compound & space group & method & result \\
\hline
Mn2Ir5SiB2 & P4/mbm & r2SCAN meta-GGA & minimum iridium–boron bond distance d$_{min}$ 2.17 angstrom; minimum iridium–silicon bond distance d$_{min}$ 2.51 angstrom; minimum manganese–boron bond distance d$_{min}$ 2.60 angstrom \\
tetragonal Ba$_{3}$SrCl$_{8}$ & I4/mmm & r²SCAN+rVV10 & minimum strontium–chlorine bond distance d$_{min}$ 3.05 angstrom; minimum barium–chlorine bond distance d$_{min}$ 3.14 angstrom \\
cubic InPuF$_{6}$ & Fm$\bar{3}$m & r2SCAN meta-GGA & minimum indium–fluorine bond distance d$_{min}$ 2.08 angstrom; minimum plutonium–fluorine bond distance d$_{min}$ 2.29 angstrom \\
trigonal SrZr(AsO$_{4}$)$_{2}$ & P$\bar{3}$m1 & r2SCAN meta-GGA & minimum arsenic–oxygen bond distance d$_{min}$ 1.65 angstrom; minimum zirconium–oxygen bond distance d$_{min}$ 2.07 angstrom; minimum strontium–oxygen bond distance d$_{min}$ 2.70 angstrom \\
C7H7NS4W & P-1 & r²SCAN+rVV10 & minimum hydrogen–carbon bond distance d$_{min}$ 1.08 angstrom; minimum nitrogen–carbon bond distance d$_{min}$ 1.35 angstrom; minimum carbon–sulfur bond distance d$_{min}$ 1.81 angstrom; minimum tungsten–sulfur bond distance d$_{min}$ 2.14 angstrom \\
monoclinic Sn$_{3}$BrCl$_{5}$ & C2/m & r²SCAN+rVV10 & minimum tin–chlorine bond distance d$_{min}$ 2.56 angstrom; minimum tin–bromine bond distance d$_{min}$ 2.90 angstrom \\
orthorhombic CaScHf$_{2}$N$_{4}$ & Imma & r2SCAN meta-GGA & minimum hafnium–nitrogen bond distance d$_{min}$ 2.21 angstrom; minimum scandium–nitrogen bond distance d$_{min}$ 2.33 angstrom; minimum calcium–nitrogen bond distance d$_{min}$ 2.38 angstrom \\
RuP3O9 & P21/c & r2SCAN meta-GGA & minimum phosphorus–oxygen bond distance d$_{min}$ 1.48 angstrom; minimum ruthenium–oxygen bond distance d$_{min}$ 2.02 angstrom \\
tetragonal Ti$_{2}$Rh$_{3}$ & I4/mmm & r2SCAN meta-GGA & minimum titanium–rhodium bond distance d$_{min}$ 2.52 angstrom \\
trigonal LaGaSi & P3m1 & r2SCAN meta-GGA & minimum gallium–silicon bond distance d$_{min}$ 2.43 angstrom; minimum lanthanum–gallium bond distance d$_{min}$ 3.17 angstrom \\
orthorhombic LaYPd$_{3}$ & Cmcm & r2SCAN meta-GGA & shortest Pd–Pd bond length 2.64 angstrom; minimum yttrium–palladium bond distance d$_{min}$ 2.91 angstrom; minimum lanthanum–palladium bond distance d$_{min}$ 3.13 angstrom \\
trigonal RbBaBiBr$_{6}$ & P$\bar{3}$1c & r²SCAN+rVV10 & minimum bismuth–bromine bond distance d$_{min}$ 2.87 angstrom; minimum barium–bromine bond distance d$_{min}$ 3.21 angstrom; minimum rubidium–bromine bond distance d$_{min}$ 3.38 angstrom \\